Computed values

| formula | case | functional | remark | segregation energy from the same sort of site in bulk NiAl (negative if bound) at the most stable site [eV] |
|---|---|---|---|---|
| W substituting for Ni at the Σ5 (310)[001] symmetric tilt grain boundary in CsCl-type NiAl | 1.29 solute atoms per nm² | RPBE | not checked against measurements | -1.05 |